formula & symmetry & system & theory & remark & result \\
\hline
wurtzite gallium(III) nitride & - & pair made of manganese at the gallium position and aluminum at the gallium position & HSE & - & E$_{b}$ for Al$_{\mathrm{Ga}}^{0}$ + Mn$_{\mathrm{Ga}}^{2+}$ → (Al$_{\mathrm{Ga}}$–Mn$_{\mathrm{Ga}}$)$^{2+}$ (isolated defects minus complex) -0.04 eV; E$_{b}$ for Al$_{\mathrm{Ga}}^{0}$ + Mn$_{\mathrm{Ga}}^{+}$ → (Al$_{\mathrm{Ga}}$–Mn$_{\mathrm{Ga}}$)$^{+}$ (isolated defects minus complex) 0.03 eV; E$_{b}$ for Al$_{\mathrm{Ga}}^{0}$ + Mn$_{\mathrm{Ga}}^{0}$ → (Al$_{\mathrm{Ga}}$–Mn$_{\mathrm{Ga}}$)$^{0}$ (isolated defects minus complex) 0.04 eV; E$_{b}$ for Al$_{\mathrm{Ga}}^{0}$ + Mn$_{\mathrm{Ga}}^{-}$ → (Al$_{\mathrm{Ga}}$–Mn$_{\mathrm{Ga}}$)$^{-}$ (isolated defects minus complex) 0.04 eV \\
beta-gallium(III) oxide & - & pair made of magnesium at the gallium position and carbon at the oxygen position & PBE0 & the host may rearrange around C_O–Mg_Ga(+1); the host may rearrange around C_O(+2) & E$_{b}$ for C$_{\mathrm{O}}^{2+}$ + Mg$_{\mathrm{Ga}}^{-}$ → (C$_{\mathrm{O}}$–Mg$_{\mathrm{Ga}}$)$^{+}$ (isolated defects minus complex) 0.87 eV \\
monoclinic HfZrO$_{4}$ (HZO) & Pc, No. 7 & pair made of a hydrogen interstitial defect and an oxygen monovacancy, compositionally ordered alloy & r²SCAN & the atom fills the vacancy & E$_{b}$ for V$_{\mathrm{O}}^{0}$ + H$_{\mathrm{i}}^{+}$ → (V$_{\mathrm{O}}$–H$_{\mathrm{i}}$)$^{+}$ (isolated defects minus complex) 2.62 eV \\
baddeleyite-type hafnia & - & pair made of a hafnium monovacancy and sulfur at the oxygen position & PBE0 & S_O–v_Hf can rearrange into a lower defect; the host may rearrange around v_Hf(-2) & E$_{b}$ for S$_{\mathrm{O}}^{0}$ + V$_{\mathrm{Hf}}^{2-}$ → (S$_{\mathrm{O}}$–V$_{\mathrm{Hf}}$)$^{2-}$ (isolated defects minus complex) 4.70 eV \\
quartz (silicon dioxide) & P3$_{2}$21, No. 154 & pair made of an oxygen monovacancy and phosphorus at the silicon position & HSE & the host may rearrange around P_Si–v_O(+2) & E$_{b}$ for P$_{\mathrm{Si}}^{+}$ + V$_{\mathrm{O}}^{+}$ → (P$_{\mathrm{Si}}$–V$_{\mathrm{O}}$)$^{2+}$ (isolated defects minus complex) 0.08 eV \\
α-aluminum oxide & R-3c, No. 167 & pair made of gallium at the aluminum position and calcium at the aluminum position & r²SCAN & some electrons of Ca_Al–Ga_Al(-3) may be the host's own; some electrons of Ga_Al(-2) may be the host's own & E$_{b}$ for Ca$_{\mathrm{Al}}^{-}$ + Ga$_{\mathrm{Al}}^{2-}$ → (Ca$_{\mathrm{Al}}$–Ga$_{\mathrm{Al}}$)$^{3-}$ (isolated defects minus complex) -0.56 eV \\
monoclinic zirconium dioxide & - & pair made of lanthanum at the zirconium position and carbon at the oxygen position & PBE0 & the host may rearrange around C_O–La_Zr(+5); C_O–La_Zr(+5) may not be converged; C_O(+6) may not be converged & E$_{b}$ for C$_{\mathrm{O}}^{6+}$ + La$_{\mathrm{Zr}}^{-}$ → (C$_{\mathrm{O}}$–La$_{\mathrm{Zr}}$)$^{5+}$ (isolated defects minus complex) 1.67 eV \\
bixbyite indium(III) oxide & - & pair made of an oxygen monovacancy and silicon at the indium position & PBE0 & - & E$_{b}$ for Si$_{\mathrm{In}}^{+}$ + V$_{\mathrm{O}}^{2+}$ → (Si$_{\mathrm{In}}$–V$_{\mathrm{O}}$)$^{3+}$ (isolated defects minus complex) 0.58 eV \\
sinoite (disilicon dinitride oxide) & - & pair made of an oxygen-on-nitrogen antisite and fluorine at the oxygen position & HSE & - & E$_{b}$ for Fermi level at the valence band maximum (isolated defects minus complex) -0.60 eV; E$_{b}$ for Fermi level in the middle of the gap (isolated defects minus complex) 0.83 eV \\
2H-aluminum nitride & - & pair made of zirconium at the aluminum position and oxygen at the nitrogen position & r²SCAN & - & E$_{b}$ for O$_{\mathrm{N}}^{+}$ + Zr$_{\mathrm{Al}}^{+}$ → (O$_{\mathrm{N}}$–Zr$_{\mathrm{Al}}$)$^{2+}$ (isolated defects minus complex) -0.54 eV; E$_{b}$ for O$_{\mathrm{N}}^{+}$ + Zr$_{\mathrm{Al}}^{0}$ → (O$_{\mathrm{N}}$–Zr$_{\mathrm{Al}}$)$^{+}$ (isolated defects minus complex) 0.44 eV; E$_{b}$ for O$_{\mathrm{N}}^{+}$ + Zr$_{\mathrm{Al}}^{-}$ → (O$_{\mathrm{N}}$–Zr$_{\mathrm{Al}}$)$^{0}$ (isolated defects minus complex) 1.32 eV; E$_{b}$ for O$_{\mathrm{N}}^{-}$ + Zr$_{\mathrm{Al}}^{0}$ → (O$_{\mathrm{N}}$–Zr$_{\mathrm{Al}}$)$^{-}$ (isolated defects minus complex) 1.67 eV; E$_{b}$ for O$_{\mathrm{N}}^{-}$ + Zr$_{\mathrm{Al}}^{-}$ → (O$_{\mathrm{N}}$–Zr$_{\mathrm{Al}}$)$^{2-}$ (isolated defects minus complex) 1.50 eV \\
zinc blende indium(III) phosphide & F-43m, No. 216 & pair made of zinc at the indium position and magnesium at the indium position & HSE & - & E$_{b}$ for Fermi level at the valence band maximum (isolated defects minus complex) 0.04 eV; E$_{b}$ for Fermi level in the middle of the gap (isolated defects minus complex) -0.30 eV; E$_{b}$ for Fermi level at the conduction band minimum (isolated defects minus complex) -0.30 eV; E$_{b}$ for neutral pair from neutral constituents (isolated defects minus complex) 0.04 eV \\
zinc blende gallium(III) arsenide & F-43m, No. 216 & pair made of a gallium-on-arsenic antisite and beryllium at the gallium position & HSE & - & E$_{b}$ for Be$_{\mathrm{Ga}}^{-}$ + Ga$_{\mathrm{As}}^{+}$ + h⁺ → (Be$_{\mathrm{Ga}}$–Ga$_{\mathrm{As}}$)$^{+}$ (isolated defects minus complex) 0.64 eV; E$_{b}$ for Be$_{\mathrm{Ga}}^{-}$ + Ga$_{\mathrm{As}}^{+}$ → (Be$_{\mathrm{Ga}}$–Ga$_{\mathrm{As}}$)$^{0}$ (isolated defects minus complex) 0.55 eV; E$_{b}$ for Be$_{\mathrm{Ga}}^{-}$ + Ga$_{\mathrm{As}}^{0}$ → (Be$_{\mathrm{Ga}}$–Ga$_{\mathrm{As}}$)$^{-}$ (isolated defects minus complex) 0.42 eV; E$_{b}$ for Be$_{\mathrm{Ga}}^{-}$ + Ga$_{\mathrm{As}}^{-}$ → (Be$_{\mathrm{Ga}}$–Ga$_{\mathrm{As}}$)$^{2-}$ (isolated defects minus complex) -0.33 eV \\
cubic zinc(II) selenide & - & pair made of a selenium monovacancy and aluminum at the zinc position & HSE & the host may rearrange around Al_Zn–v_Se(-1) & E$_{b}$ for Al$_{\mathrm{Zn}}^{+}$ + V$_{\mathrm{Se}}^{0}$ + 2 e⁻ → (Al$_{\mathrm{Zn}}$–V$_{\mathrm{Se}}$)$^{-}$ (isolated defects minus complex) 0.82 eV \\
InGaZnO4 & P2/m & Mg on Zn's site next to a vacancy of Zn, an ordered alloy & HSE & the host may rearrange around Mg_Zn–v_Zn(+1); a lower state of Mg_Zn–v_Zn(+1) may be missing; the host may rearrange around v_Zn(+1); a lower state of v_Zn(+1) may be missing & E$_{b}$ for Mg$_{\mathrm{Zn}}^{0}$ + V$_{\mathrm{Zn}}^{+}$ → (Mg$_{\mathrm{Zn}}$–V$_{\mathrm{Zn}}$)$^{+}$ (isolated defects minus complex) 0.06 eV \\
zinc-blende ZnS & F-43m & vacancy of Zn next to interstitial H & HSE & the host may rearrange around v_Zn–H_i(+1) & E$_{b}$ for V$_{\mathrm{Zn}}^{0}$ + H$_{\mathrm{i}}^{+}$ → (V$_{\mathrm{Zn}}$–H$_{\mathrm{i}}$)$^{+}$ (isolated defects minus complex) 1.47 eV \\
anatase titania & - & pair made of nitrogen at the oxygen position and magnesium at the titanium position & HSE & Mg_Ti–N_O(+5) has rearranged away from the named sites; Mg_Ti–N_O(+5) may not be converged; the host may rearrange around N_O(+7); N_O(+7) may not be converged & E$_{b}$ for Mg$_{\mathrm{Ti}}^{2-}$ + N$_{\mathrm{O}}^{7+}$ → (Mg$_{\mathrm{Ti}}$–N$_{\mathrm{O}}$)$^{5+}$ (isolated defects minus complex) 2.68 eV \\
hexagonal lanthana & P-3m1, No. 164 & pair made of nitrogen at the oxygen position and germanium at the lanthanum position & HSE & Ge_La–N_O(+6) may not be converged; the host may rearrange around N_O(+5); N_O(+5) may not be converged & E$_{b}$ for Ge$_{\mathrm{La}}^{+}$ + N$_{\mathrm{O}}^{5+}$ → (Ge$_{\mathrm{La}}$–N$_{\mathrm{O}}$)$^{6+}$ (isolated defects minus complex) 0.85 eV \\
diamond (carbon) & - & pair made of tin on a lattice site and arsenic on a lattice site & HSE & As_C–Sn_C(0) may not be converged & E$_{b}$ for As$_{\mathrm{C}}^{0}$ + Sn$_{\mathrm{C}}^{0}$ → (As$_{\mathrm{C}}$–Sn$_{\mathrm{C}}$)$^{0}$ (isolated defects minus complex) -2.34 eV \\
rutile GeO2 & P42/mnm & vacancy of O next to interstitial H & HSE & the atom fills the vacancy & E$_{b}$ for V$_{\mathrm{O}}^{0}$ + H$_{\mathrm{i}}^{+}$ → (V$_{\mathrm{O}}$–H$_{\mathrm{i}}$)$^{+}$ (isolated defects minus complex) 1.32 eV \\
4H-silicon carbide & - & pair made of a fluorine interstitial defect and beryllium at the silicon position & r²SCAN & Be_Si–F_i can rearrange into a lower defect & E$_{b}$ for Be$_{\mathrm{Si}}^{-}$ + F$_{\mathrm{i}}^{+}$ → (Be$_{\mathrm{Si}}$–F$_{\mathrm{i}}$)$^{0}$ (isolated defects minus complex) 2.73 eV; E$_{b}$ for Be$_{\mathrm{Si}}^{2-}$ + F$_{\mathrm{i}}^{+}$ → (Be$_{\mathrm{Si}}$–F$_{\mathrm{i}}$)$^{-}$ (isolated defects minus complex) 2.84 eV; E$_{b}$ for Be$_{\mathrm{Si}}^{2-}$ + F$_{\mathrm{i}}^{-}$ → (Be$_{\mathrm{Si}}$–F$_{\mathrm{i}}$)$^{3-}$ (isolated defects minus complex) -0.88 eV \\
silicon-I & - & pair made of an oxygen interstitial defect and platinum on a lattice site & HSE & - & E$_{b}$ for Fermi level at the valence band maximum (isolated defects minus complex) 0.28 eV; E$_{b}$ for Fermi level in the middle of the gap (isolated defects minus complex) 0.64 eV; E$_{b}$ for Fermi level at the conduction band minimum (isolated defects minus complex) 0.56 eV; E$_{b}$ for neutral pair from neutral constituents (isolated defects minus complex) 0.64 eV \\
β-Si3N4 & P63/m & O on N's site next to interstitial O & HSE & - & E$_{b}$ for Fermi level at the valence band maximum (isolated defects minus complex) -0.38 eV \\
zinc blende SiGe & F-43m, No. 216 & pair made of a fluorine interstitial defect and a germanium monovacancy, compositionally ordered alloy & r²SCAN & v_Ge–F_i(+1) can rearrange into a lower defect; v_Ge–F_i can rearrange into a lower defect; v_Ge(0) can rearrange into a lower defect; F_i(+1) can rearrange into a lower defect; F_i can rearrange into a lower defect & E$_{b}$ for V$_{\mathrm{Ge}}^{0}$ + F$_{\mathrm{i}}^{+}$ → (V$_{\mathrm{Ge}}$–F$_{\mathrm{i}}$)$^{+}$ (isolated defects minus complex) 2.32 eV \\